{"formula": "amorphous In-Ga-Zn oxide (In:Ga:Zn = 5:1:6)", "case": "O atom (neighbours Zn at 2.01 Å (which has 4 O), In at 2.09 Å (4 O), In at 2.24 Å (5 O), In at 2.28 Å (6 O); 2.61 Å from the defect) at an O vacancy (charge 0; the missing O was bonded to 3 In and 1 Zn; nearest metals Zn at 1.6 Å, In at 2.1 Å, In at 2.3 Å, In at 2.8 Å and In at 2.9 Å)", "xc": "r2SCAN ΔSCF", "remark": "not checked against measurements; a learned potential made the glass", "core-level O 1s binding-energy shift (relative to its element's mean in the defect-free film) [eV]": 0.43}
{"formula": "amorphous SiO₂ capped with amorphous HfO₂", "case": "added O atom (bonded to 1 Si at 1.62 Å and 2 Hf at 2.04 to 2.29 Å; 1.1 Å into the amorphous HfO2 from the interface) at interstitial O (charge -2; 1.1 Å into the amorphous HfO2 from the interface) in a stack", "xc": "HSE06 ΔSCF", "remark": "atoms' shifts narrowly missed their lab check; one small model of the interface", "core-level O 1s binding-energy shift (relative to the mean line inside the amorphous HfO2 without the defect) [eV]": -0.48}
{"formula": "amorphous indium gallium zinc oxide with an atomic ratio of In:Ga:Zn = 2:1:2", "case": "O atom (neighbours Ga at 1.85 Å (which has 4 O), Zn at 1.86 Å (3 O), Zn at 1.92 Å (4 O); 3.38 Å from the defect) at an O vacancy holding one H (charge +1; as H on metal; the missing O was bonded to 2 In and 1 Zn; nearest metals In at 2.1 Å, Zn at 2.5 Å, Zn at 2.6 Å, In at 2.7 Å and Zn at 3.2 Å)", "xc": "LAK ΔSCF on r2SCAN geometries", "remark": "not checked against measurements; a learned potential made the glass; without the cell's charged background, about 0.2 eV higher per unit of positive charge", "core-level O 1s binding-energy shift (relative to its element's mean in the defect-free film) [eV]": -0.15}
{"formula": "HfO₂/Si(001)", "case": "O atom (bonded to 2 Si at 1.72 to 1.77 Å and 1 Hf at 2.49 Å; 2.3 Å from the defect's centre; 0.6 Å into the amorphous HfO2 from the interface) at an O vacancy (charge 0; 1.0 Å into the amorphous HfO2 from the interface) in a stack", "xc": "HSE06 ΔSCF", "remark": "atoms' shifts narrowly missed their lab check; one small model of the interface", "core-level O 1s binding-energy shift (relative to the same atom without the defect) [eV]": -0.06}
{"formula": "amorphous HfO2 on amorphous InGaZn4O7", "case": "O atom (bonded to 1 H at 1.02 Å, 1 Ga at 1.84 Å and 1 Hf at 2.15 Å; bonded to the added H; at the interface) at an O vacancy with added 2 H (charge +4; 1.8 Å into the amorphous HfO2 from the interface) in a stack", "xc": "r2SCAN ΔSCF on HSE06 geometries", "remark": "atoms' shifts narrowly missed their lab check; one small model of the interface; includes a wider rearrangement of the stack; the passivant doesn't stay bonded at the defect", "core-level O 1s binding-energy shift (relative to the mean line inside the atom's own layer without the defect) [eV]": 2.45}
{"formula": "amorphous Ga-Zn oxide (Ga:Zn = 1:1)", "case": "O atom (of a hydroxyl; neighbours Ga at 1.95 Å (which has 3 O), Zn at 2.05 Å (4 O); H at 0.970 Å; 0.97 Å from the defect) at interstitial H (charge -1; as a hydroxyl; nearest metals Ga at 2.5 Å, Zn at 2.6 Å, Zn at 2.7 Å, Ga at 2.7 Å and Ga at 3.6 Å)", "xc": "LAK ΔSCF on r2SCAN geometries", "remark": "a learned potential made the glass; metals trap two of the electrons; includes a lasting rearrangement of the glass; without the cell's charged background, about 0.2 eV higher per unit of positive charge", "core-level O 1s binding-energy shift (relative to its element's mean in the defect-free film) [eV]": 1.57}
{"formula": "amorphous HfO₂ film with TaN(001) top and bottom electrodes and 4.8 × 10¹⁴ cm⁻² of extra oxygen", "case": "O atom (bonded to 1 Ta at 2.10 Å and 3 Hf at 2.12 to 2.34 Å; 2.6 Å from the defect's centre; 2.0 Å into the amorphous HfO2 from the electrode's outer plane) at an O vacancy (2.0 Å into the amorphous HfO2 from the electrode's outer plane) in a stack", "xc": "LAK ΔSCF on r2SCAN geometries", "remark": "atoms' shifts narrowly missed their lab check; one small model of the interface; the stack has a lower, rebuilt form; includes a wider rearrangement of the stack; atoms move off their sites", "core-level O 1s binding-energy shift (relative to the same atom without the defect) [eV]": 0.02}
{"formula": "amorphous In-Zn-O with In:Zn = 5:1", "case": "O atom (neighbours In at 2.12 Å (which has 5 O), In at 2.17 Å (5 O), In at 2.22 Å (6 O)), pristine, quenched model 6", "xc": "HSE06 ΔSCF on r2SCAN geometries", "remark": "not checked against measurements; a learned potential made the glass", "core-level O 1s binding-energy shift (relative to its element's mean in the defect-free film) [eV]": 0.18}
{"formula": "monoclinic HfO2", "sg": "P21/c", "case": "Sr on Hf's site next to W on Hf's site, charge 0, atom: O with 1 W at 1.83 Å, 1 Hf at 2.21 Å and 1 Sr at 2.49 Å, 1.8 Å from the defect", "xc": "PBEsol ΔSCF on r2SCAN geometries", "remark": "such values missed their lab check", "core-level O 1s binding-energy shift (relative to the same site in the perfect crystal) [eV]": 0.59, "core-level O 1s binding-energy shift (relative to the mean over O's sites in the perfect crystal) [eV]": 0.35}
{"formula": "amorphous SiO2 on amorphous InGaZnO4 (model 2)", "case": "O atom (bonded to 1 H at 0.97 Å, 1 Si at 1.69 Å and 1 In at 2.25 Å; bonded to the added H; 0.8 Å into the amorphous SiO2 from the interface) at N on O's site with added H (charge +5; spin moment 1 μB; 0.9 Å into the amorphous InGaZnO4 from the interface) in a stack", "xc": "r2SCAN ΔSCF on HSE06 geometries", "remark": "atoms' shifts narrowly missed their lab check; one small model of the interface; the mean of any spin-split line; includes a wider rearrangement of the stack; an unsure alignment; atoms move off their sites; includes this model's interface dipole", "core-level O 1s binding-energy shift (relative to the mean line inside the amorphous InGaZnO4 without the defect) [eV]": 4.09}
{"formula": "amorphous In-Zn oxide (In:Zn = 2:1)", "case": "O atom (neighbours Zn at 1.96 Å (which has 5 O), In at 2.12 Å (6 O), In at 2.17 Å (6 O), In at 2.42 Å (6 O)), defect-free, quenched sample 8", "xc": "r2SCAN ΔSCF", "remark": "not checked against measurements; a learned potential made the glass", "core-level O 1s binding-energy shift (relative to its element's mean in the defect-free film) [eV]": -0.49}
{"formula": "amorphous In-Ga-Zn oxide (In:Ga:Zn = 1:4:1)", "case": "O atom (of a hydroxyl; neighbours Ga at 1.93 Å (which has 5 O), Zn at 1.99 Å (3 O), In at 2.45 Å (5 O); H at 0.999 Å; 1.0 Å from the defect) at interstitial H (charge -1; as a hydroxyl; nearest metals Ga at 2.4 Å, Zn at 2.5 Å, Ga at 2.8 Å, In at 2.8 Å and Zn at 3.0 Å)", "xc": "LAK ΔSCF on r2SCAN geometries", "remark": "a learned potential made the glass; metals trap two of the electrons, and in HSE06 such forms are almost never as stable as charge +1; without the cell's charged background, about 0.2 eV higher per unit of positive charge", "core-level O 1s binding-energy shift (relative to its element's mean in the defect-free film) [eV]": 0.69}
{"formula": "gaseous hydroxytrimethylsilane (SiMe3(OH))", "case": "O atom (bonded to H and Si), isolated molecular species", "xc": "all-electron r2SCAN ΔSCF on r2SCAN+rVV10 geometries", "core-level O 1s binding-energy shift (relative to O bonded to 2 H in gaseous H2O) [eV]": -1.77}
{"formula": "amorphous indium gallium zinc oxide with an atomic ratio of In:Ga:Zn = 1:3:2", "case": "O atom (neighbours Ga at 1.80 Å (which has 5 O), Zn at 2.00 Å (5 O), In at 2.12 Å (5 O); 3.04 Å from the defect) at an O vacancy (charge +2; the missing O was bonded to 2 Ga and 1 Zn; nearest metals Ga at 1.9 Å, Zn at 2.1 Å, Ga at 2.6 Å, Ga at 3.2 Å and Zn at 3.3 Å)", "xc": "LAK ΔSCF on r2SCAN geometries", "remark": "not checked against measurements; a learned potential made the glass; without the cell's charged background, about 0.2 eV higher per unit of positive charge", "core-level O 1s binding-energy shift (relative to its element's mean in the defect-free film) [eV]": -0.17}
{"formula": "amorphous Al₂O₃ capped with amorphous HfO₂", "case": "O atom (bonded to 3 Hf at 2.06 to 2.12 Å; 1.5 Å from the defect's centre; 5.9 Å into the amorphous HfO2 from the other interface) at interstitial H (charge +1; 4.7 Å into the amorphous HfO2 from the interface) in a stack", "xc": "HSE06 ΔSCF", "remark": "atoms' shifts narrowly missed their lab check; one small model of the interface", "core-level O 1s binding-energy shift (relative to the mean line inside the amorphous HfO2 without the defect) [eV]": 0.31}
{"formula": "amorphous indium gallium zinc oxide with an atomic ratio of In:Ga:Zn = 3:1:1", "case": "O atom (neighbours Ga at 1.88 Å (which has 5 O), Ga at 2.00 Å (5 O), In at 2.17 Å (6 O)), pristine, quenched model 5", "xc": "LAK ΔSCF on r2SCAN geometries", "remark": "not checked against measurements; a learned potential made the glass", "core-level O 1s binding-energy shift (relative to its element's mean in the defect-free film) [eV]": -0.01}
{"formula": "amorphous Ga-Zn-O with Ga:Zn = 5:1", "case": "O atom (of a hydroxyl; neighbours Ga at 1.97 Å (which has 4 O), Ga at 2.22 Å (5 O), Zn at 2.22 Å (5 O); H at 0.972 Å; 0.97 Å from the defect) at interstitial H (charge -1; as a hydroxyl; nearest metals Ga at 2.2 Å, Zn at 2.5 Å, Ga at 2.5 Å, Ga at 2.7 Å and Ga at 3.1 Å)", "xc": "HSE06 ΔSCF on r2SCAN geometries", "remark": "a learned potential made the glass; metals trap two of the electrons; includes a lasting rearrangement of the glass; without the cell's charged background, about 0.2 eV higher per unit of positive charge", "core-level O 1s binding-energy shift (relative to its element's mean in the defect-free film) [eV]": 0.15}
{"formula": "amorphous Al2O3 on amorphous InGaZn4O7", "case": "O atom (bonded to 3 Al at 1.85 to 1.94 Å; 5.0 Å from the defect's centre; 0.6 Å into the amorphous Al2O3 from the interface) at an O vacancy (charge +2; 1.0 Å into the amorphous InGaZn4O7 from the interface) in a stack", "xc": "PBEsol ΔSCF on HSE06 geometries", "remark": "atoms' shifts narrowly missed their lab check; one small model of the interface; includes a wider rearrangement of the stack", "core-level O 1s binding-energy shift (relative to the mean line inside the amorphous Al2O3 without the defect) [eV]": 1.16, "initial-state part of the O 1s shift (relative to the mean line inside the amorphous Al2O3 without the defect) [eV]": 1.58, "final-state (screening) part of the O 1s shift (relative to the mean line inside the amorphous Al2O3 without the defect) [eV]": -0.42}
{"formula": "Al₂O₃ on (0001)-oriented SiC (4H polytype)", "case": "O atom (bonded to 3 Al at 1.78 to 1.89 Å; 3.2 Å from the defect's centre; 2.8 Å into the amorphous Al2O3 from the interface at the Si face (0001) of 4H-SiC) at an O vacancy (charge 0; 2.9 Å into the amorphous Al2O3 from the interface at the Si face (0001) of 4H-SiC) in a stack", "xc": "HSE06 ΔSCF", "remark": "atoms' shifts narrowly missed their lab check; one small model of the interface", "core-level O 1s binding-energy shift (relative to the mean line inside the amorphous Al2O3 without the defect) [eV]": -0.85}
{"formula": "amorphous In-Ga-O with In:Ga = 1:2", "case": "O atom (neighbours Ga at 1.87 Å (which has 4 O), In at 2.08 Å (5 O), In at 2.11 Å (5 O)), pristine, quenched model 8", "xc": "LAK ΔSCF on r2SCAN geometries", "remark": "not checked against measurements; a learned potential made the glass", "core-level O 1s binding-energy shift (relative to its element's mean in the defect-free film) [eV]": -0.17}
{"formula": "bare (111)-oriented aluminum surface", "case": "O atom (in CO; bonded to C; O-C 1.21 Å) of the adsorbed product of the step Co(C5H5)(CO)* → Co(C5H5)* + CO* (earlier: CoCp(CO)2 dissociates at its bond to CO), surface concentration Γ = 0.91 nm⁻²", "xc": "RPBE ΔSCF on r2SCAN+rVV10 geometries", "remark": "not checked against measurements; the product may have lower forms", "core-level O 1s binding-energy shift (relative to O bonded to C in gaseous CoCp(CO)2, after adding the adsorbate-free surface's work function) [eV]": -4.70}
{"formula": "amorphous In-Ga-O with In:Ga = 1:5", "case": "hydroxyl's O at interstitial H (charge +1)", "xc": "HSE06 ΔSCF on r2SCAN geometries", "remark": "a learned potential made the glass; without the cell's charged background, about 0.2 eV higher per unit of positive charge; some sites include a lasting rearrangement of the glass", "core-level O 1s binding-energy shift (relative to its element's mean in the defect-free film, mean over 32 sites) [eV]": 1.31, "core-level O 1s binding-energy shift (relative to its element's mean in the defect-free film, lowest of 32 sites) [eV]": 0.16, "core-level O 1s binding-energy shift (relative to its element's mean in the defect-free film, highest of 32 sites) [eV]": 2.01, "core-level O 1s binding-energy shift (relative to its element's mean in the defect-free film, mean over the 14 sites where it's bonded to 2 Ga) [eV]": 1.46, "core-level O 1s binding-energy shift (relative to its element's mean in the defect-free film, mean over the 5 sites where it's bonded to 2 In and 1 Ga) [eV]": 1.36, "core-level O 1s binding-energy shift (relative to its element's mean in the defect-free film, mean over the 9 sites where it's bonded to 1 In and 1 Ga) [eV]": 1.01}
{"formula": "La-doped HfO2/SiO2 on Si(001)", "case": "O atom (bonded to 1 P at 1.65 Å and 1 Si at 1.66 Å with an angle of 147°; bonded to the added P; at the Si/SiO2 interface at the channel's lower face) at a Si dangling bond (backed by two Si and one O) with P in place of the Si (charge 0; 0.3 Å into the Si from the Si/SiO2 interface at the channel's lower face) in a stack", "xc": "HSE06 ΔSCF", "remark": "atoms' shifts narrowly missed their lab check; one small model of the interface", "core-level O 1s binding-energy shift (relative to the mean line inside the amorphous SiO2 on the channel's upper face without the defect) [eV]": -1.11}
{"formula": "rhombohedral LaAlO3", "sg": "R-3c", "case": "vacancy of O next to a vacancy of O, charge +2, atom: O with 2 Al at 1.83 to 1.93 Å and 4 La at 2.60 to 2.84 Å, 2.6 Å from the defect", "xc": "PBEsol ΔSCF on r2SCAN geometries", "remark": "such values missed their lab check", "core-level O 1s binding-energy shift (relative to the perfect crystal) [eV]": 0.39}